## Al4 Ca1 N4 O1 (R3m)
r²SCAN results
net spin moment: 0.00 μB per atom

## Co1 Mn1 Zn2 (Immm)
r²SCAN results
r2SCAN full-QHA average linear CTE at 300 K: 15.3 ppm/°C
degree of cancellation of the positive thermal expansivity contribution by negative-γ phonon modes at T = 300 K (r2SCAN meta-GGA): 1 %
thermal expansion mismatch (r2SCAN mean αL at 300 K vs. 21 × 10⁻⁶/K): 6.9 ppm/°C

## Lu1 P2 Ta1 (P6_3/mmc), (10-13) surface
r²SCAN results
surface energy per unit area: 1.69 J m⁻²

## Cl2 In1 Li1 (I4/mcm)
HSE06+D3 results
density ρ: 3.70 g cm⁻³
E_compound − E_competing phases: 40 meV atom⁻¹